Calculated properties

M06-SX gives Ga4In2Te3SSe2 in Cm, No. 8 a theoretical band gap of 2.0 eV.
PBEsol+DMFT gives a Ga_Pt center (site 2 of 3) in NiPt4Sr2Ge3 in P-4m2, No. 115 (25% Ga) a largest lasting moment of a d shell in the paramagnet of 0.529 μB and a largest instantaneous moment of a d shell of 1.040 μB.
HSE06 gives the (110) surface of Al2NP in Pmc21 (6.0 Å film) a theoretical smallest direct gap of 3.074 eV.
HSE06 gives a Br_O center in ferroelectric NbLiO3 in R3c, No. 161 (1 in 24) (remark: doubtful: the run may have ended in a false, metastable or unconverged electronic or spin state) a substitution energy of 5.2 eV.
HSE06 predicts that Al10Co4TiTa in C2/m, No. 12 has an energy of formation of 0.0 eV per atom.
OFR2 predicts that Mg substituting for Sn in chalcopyrite ZnSnP2 in I-42d (1 in 10) (remark: doubtful: it includes the strain energy of another functional's geometry) has a substitution energy of 0.7 eV.
PBEsol gives the (0001) WTa3 surface in R-3m, No. 166 (3.8 Å film) a surface energy of 3.2 J/m².
r2SCAN gives a neutral Hf vacancy in Hf2Fe3Sn in P63/mmc (36-atom cell) (remark: doubtful) a net spin moment of the cell of 30.02 μB.
r2SCAN gives the (110) AuKC2 surface in P4/mmm, No. 123 (9.0 Å film) a surface energy of 0.2 J/m².
r2SCAN predicts that WTa2N3 in P-6m2, No. 187 has a lattice constant a of 2.917 Å and a lattice constant c of 8.610 Å.
HSE06 gives a Nb_Ge center in chalcopyrite CdGeP2 (1 in 8) a theoretical widest gap near the Fermi level of 0.838 eV, a theoretical gap between filled and empty levels of 0.838 eV, a net spin moment of the cell of 1 μB and a largest spin moment on one atom of 0.601 μB. Measurements on undoped CdGeP2 (chalcopyrite, I-42d) find a band gap of 1.72 eV (298 K, direct).
PBEsol predicts that TaMo in I4/mmm has a theoretical band gap of 0.0 eV.
PBEsol predicts that a neutral Ti_W center in WNbTiN3 in P3m1, No. 156 (24-atom cell) has a density of states within about 0.4 eV of the Fermi level of 0.327 states/eV per atom.
PBEsol gives the (001) AuScBaTe3 surface in P2_1/m, No. 11 (9.6 Å film) a surface energy of 0.3 J/m².
MACE-MPA-0 (machine-learned potential) gives a Cd_Pd center in PdMgSrGe2 in I-4m2, No. 119 (1 in 5) a substitution energy of 0.8 eV.
HSE06 predicts that a film with its surfaces parallel to the (110) planes of SnRuSc2 (about 9 Å thick (on the ordered crystal's own axes), with Rh for the outermost Ru) has a work function of 3.8 eV.
rVV10 predicts that Br substituting for Te (site 2 of 2) in Pt3SSe3Te2 in Cm (1 in 12) has a substitution energy of 0.1 eV.
r2SCAN predicts that In substituting for V in Cs2VBr6 in Fm-3m (1 in 4) has a theoretical widest gap near the Fermi level of 0.530 eV and a theoretical gap between filled and empty levels of 0.000 eV.
HSE06 gives a neutral v_Sn center in SnPd5Si in P4/mmm, No. 123 (28-atom cell, from the pure elements) (remark: doubtful: it includes the strain energy of another functional's geometry) a defect formation energy of 3.6 eV.
TM gives a neutral Va_V center (next to 4 Cr and 4 Mo) in Cr3MoV4 in Pmmm, No. 47 (32-atom cell, from the pure elements) (remark: doubtful: it includes the strain energy of another functional's geometry) a defect formation energy of 3.8 eV.
vdW-DF-C09 gives AuPd in C2/m, No. 12 a density of states within about 0.4 eV of the Fermi level of 0.948 states/eV per atom.
r2SCAN+SOC predicts that an Ir_Mo center in Ga2Mo2C in P6_3/mmc, No. 194 (1 in 16) (remark: doubtful: it includes the strain energy of another functional's geometry) has a substitution energy of 1.1 eV.
r2SCAN gives the (110) surface of TaWSi4 in P4/mmm (4.6 Å film) a mean distance to the nearest neighbour of 2.535 Å, a distance between the film's outermost nuclei of 2.564 Å and a shortest distance between two atoms of 2.525 Å.
SevenNet-l3i5 (machine-learned potential) gives Al3FeTi2 in P6_3/mmc, No. 194 an elastic constant C44 of 64.72 GPa and a Poisson's ratio (Hill average) of 0.295.
r2SCAN gives an As_Bi center in Bi2Pb2KCs in Cm, No. 8 (1 in 12) a substitution energy of 0.1 eV.
HSE06 predicts that the (11-20) Nb4InC2Bi surface in P-6m2, No. 187 (6.5 Å film) has a work function of 3.8 eV.
PBEsol gives Ca4BaTe5 in C2/m, No. 12 (remark: doubtful) a mean electron mass of 0.35 electron masses.
LDA predicts that an isolated sheet of HfLi2Br6 in P-31m, No. 162 (2 layers) has an ionization potential of 7.4 eV.
HISS+SOC predicts that an isolated sheet of HfSSe has an ionization potential of 6.7 eV.
r2SCAN predicts that Sn substituting for P (next to 4 Al) in In2Al3P3As2 in Cm (11.1% Sn) has a lattice constant a of 13.58 Å, a lattice constant b of 4.097 Å, a lattice constant c of 9.955 Å, a mean distance from the doped site to its 4 nearest neighbours of 2.649 Å and a change in volume per atom of 2.732 %.
MACE-MPA-0 (machine-learned potential) predicts that a neutral v_Zr center in Ni3PtZr2Si4 in P-4m2, No. 115 (40-atom cell, from the pure elements) has a defect formation energy of 3.7 eV.
HSE06 predicts that Zn2Cd3Se3S2 in Cm, No. 8 has a mean distance from S to its 4 nearest neighbours of 2.472 Å.